First-principles data

Calculations on Cd2La3YO8 [Amm2] with DFT-LDA (remark: doubtful) yield a hole mass (harmonic mean over directions) of 0.771 m_e.
With rev-vdW-DF2, we obtain for beta-TeO₂ (under an applied pressure of 8 GPa) a hole mass (harmonic mean over directions) of 0.687 m_e.
With DFT-LDA, we obtain for cyclohexaselenium (Se) (under an applied pressure of 1.5 GPa) (remark: doubtful) a hole mass (harmonic mean over directions) of 1.665 m_e. In experiments on Se (trigonal, P3121) at ambient pressure, the hole mass is 1.4 m_e (density-of-states).
With GGA-PBEsol, we obtain for Pb2BeCd3Se6 [P3m1] a hole mass (harmonic mean over directions) of 0.350 m_e.
With HSE06+D3(BJ), we obtain for triclinic C₁₂H₁₀Cl₂CdN₂O₄ [P1̄, No. 2] (remark: doubtful) a hole mass (harmonic mean over directions) of 1.694 m_e.
Calculations on trigonal TiSeO [P3₁, No. 144] (with the lattice vectors of GeSeO) with r²SCAN yield a hole mass (harmonic mean over directions) of 1.055 m_e, an elastic constant C11 of 4.61 GPa, an elastic constant C12 of 4.73 GPa, an elastic constant C13 of -1.01 GPa and an elastic constant C33 of 47.35 GPa.
Calculations on tetragonal Sr₃HfZrO₇ [I4mm, No. 107] (with the lattice vectors of Sr₃HfTiO₇) with GGA-PBEsol yield a hole mass (harmonic mean over directions) of 1.313 m_e.
Calculations on cubic LiZrIrSn [F4̄3m, No. 216] with mTASK yield a hole mass (harmonic mean over directions) of 0.594 m_e.
With GGA-PBEsol, we obtain for RbNaCuP [P21/m] (remark: doubtful) a hole mass (harmonic mean over directions) of 1.531 m_e.
With r²SCAN+D3(BJ), we obtain for trigonal ZrSe₂O₆ [P3̄m1, No. 164] (-3% isotropic strain within the (0001) plane) (remark: doubtful) a hole mass (harmonic mean over directions) of 1.831 m_e.
Calculations on ZnAl₂O₄ spinel [Fd3̄m, No. 227] with LAK (remark: doubtful) yield a hole mass (harmonic mean over directions) of 0.955 m_e.
Calculations on monoclinic C₂H₆Hg [P2₁/c, No. 14] with rVV10 (remark: doubtful) yield a hole mass (harmonic mean over directions) of 2.469 m_e.
With r²SCAN+rVV10, we obtain for SrAsH [R3m] (+0.75% biaxial strain in the (0001) plane) a hole mass (harmonic mean over directions) of 0.285 m_e, a median energy of the optical transitions of 4.532 eV, an energy relative to the unstrained cell of 0.532 meV/atom and a mean in-plane stress, positive in tension of 0.558 GPa.
Calculations on triclinic C₆H₈B₂O₄ [P1̄, No. 2] (-1.2% isotropic strain within the (010) plane) with mTASK (remark: doubtful) yield a hole mass (harmonic mean over directions) of 1.938 m_e.
With mBEEF, we obtain for MnC18N5H16O4 [P-1] (remark: doubtful) a hole mass (harmonic mean over directions) of 1.439 m_e.
Calculations on ScGe2BiTe5 [P3m1] (-3% biaxial strain in the (0001) plane) with TASK yield a hole mass (harmonic mean over directions) of 0.138 m_e.